At the B3LYP level, orthorhombic O6 Pb1 Sn2 Sr1 (Pmm2, No. 25) shows a computed min. direct gap of 3.678 eV.